Simulation summary

KTlO [C2/m], -3.6% uniaxial strain along [010], other dimensions held; TASK; electron effective mass: 0.51 m_0
Sn$_{8}$S$_{4}$SeTe$_{3}$ [C2/m], -2% uniaxial strain along [001]; r2SCAN; first-shell S bond distance (max.): 3.103 Å; mean transverse normal strain: 0.704 %
Ru$_{3}$Ir$_{2}$Ni$_{2}$ intermetallic [R$\bar{3}$m], +2% biaxial strain in the (10-10) plane; HSE06; near-Fermi-level density of states (DOS, window half-width ≈ 0.2 eV): 0.861 states/eV per atom
iron titanium sulfide (FeTi$_{2}$S$_{4}$) [Fd$\bar{3}$m], at 6 GPa; PBEsol; computed electronic band gap: 0.00 eV
CS2 [Pbcn]; HSE06+BSE; E$_{b}$ (lowest direct exciton): 2.850 eV
Ti$_{3}$Cu intermetallic [Pm$\bar{3}$m], on the lattice of Zr3Cu; LAK; near-Fermi-level density of states (DOS, window half-width ≈ 0.2 eV): 1.206 states/eV per atom; average Fermi velocity: 2.268 10⁵ m/s; spin polarisation in the vicinity of the Fermi level: 0.90 %; largest on-site spin moment: 1.265 μB
ordered CBr$_{0.5}$Cl$_{0.5}$ [C2/c]; HSE06+D3(BJ); computed lowest direct band-gap energy E$_{dir}$: 3.938 eV
Hg2Cd4S3Se3 [P3m1]; SCAN0; computed electronic band gap: 1.73 eV
ordered Sc$_{0.25}$Al$_{0.75}$N [Amm2], C2 order; revTPSS; optical transition energy (median): 7.006 eV
CaInVF6 [P312], +1% uniaxial strain along [0001]; BLYP; near-Fermi-level density of states (DOS, window half-width ≈ 0.2 eV): 0.917 states/eV per atom; spin polarisation in the vicinity of the Fermi level: 100 %; largest on-site spin moment: 1.829 μB
ordered K$_{1.75}$Na$_{0.25}$O [Imm2]; r2SCAN+rVV10 (remark: doubtful: it includes the strain energy of another functional's geometry); E$_{f}$: -1.16 eV/atom
hafnium cobalt germanide (HfCoGe) [Pnma], +3% biaxial strain in the (010) plane; r2SCAN; near-Fermi-level density of states (DOS, window half-width ≈ 0.4 eV): 0.659 states/eV per atom; total energy per atom referenced to zero strain: 21.41 meV atom⁻¹; ⟨σ$_{∥}$⟩ (tension positive): 7.440 GPa